Computed values

ScSCl (Pmmn) by r2SCAN, of the electrons alone => n_max − n_min 0.506, refr. index 2.218
TlNbO3 (R-3) by r2SCAN+U+rVV10, averaged at 300 K => ⟨mh*⟩ 0.75 m0
KNaTl2Cl6 (R3) by DD-RSH-CAM with spin-orbit coupling => theoretical band gap Eg 4.29 eV
AlBC2 (R-3m) by time-dependent LDA => energy loss at the strongest EEL peak by time-dependent density functional theory 22.9 eV
URh2Pd (P4/mmm) by r²SCAN => ρ 13.95 g/cc, energy above the lowest-energy combination of other phases 34 meV/atom, atomization energy per atom 5.77 eV per atom, total density of states (TDOS) at EF 1.34 per eV per atom
alpha-LiSiON by DD-r2SCANH => theoretical band gap Eg 8.81 eV
Hg2InSe3I (P2_1) by an optimally tuned hybrid (PBE-based) => short-range HFX fraction αSR (tuned) 38.4 %, WF spread Ω for the orbital used to tune the hybrid 2.41 Å²
Ag2ZnSnS4 (Pna21) by r2SCAN+rVV10 => enthalpy of formation -0.48 eV per atom
SrPtPb (Pnma) by r²SCAN => enthalpy of formation -0.79 eV per atom
YIO4 (Cmcm) by HSE06 => theoretical band gap Eg 4.82 eV
CuZn3RhO5 (P3m1) by r²SCAN => ρ 6.23 g/cc, energy above the lowest-energy combination of other phases 19 meV/atom, atomization energy per atom 4.08 eV per atom
Ag2ZnGeS4 (Pmn2_1) by r2SCAN+rVV10 => net spin moment 0.00 μB/atom